Calculated properties

r2SCAN meta-GGA run on OsAs2P2 (P21/c, No. 14) finished: magnetization M = 0.0 μB/atom
r2SCAN meta-GGA run on AlN (P63mc, No. 186) finished: volume per atom = 15 Å3/atom
r2SCAN+rVV10 run on GeSi (Pnma, No. 62) finished: volume per atom = 21 Å3/atom
r2SCAN meta-GGA run on Ag2InGaTe2Se2 (P1, No. 1), (110) facet finished: surface energy = 0.3 J m-2